Computed values

crystal & case & theory & remark & lattice thermal conductivity at 300 K for a defect concentration of 1 × 10²¹ cm⁻³ [W/(m K)] \\
\hline
4H-SiC & Ga-on-C substitution (Ga$_{\mathrm{C}}$), 4H, hex. C site, net charge -1, excl. free-carrier scattering, orientation avg. & PBEsol (partly with r²SCAN force constants) + T-matrix and Boltzmann transport & the same calculation in r2SCAN missed its lab check on dopants that give free carriers; the defect's scattering is probably a little low; rough, as it's largely extrapolated to long waves & 62.1 \\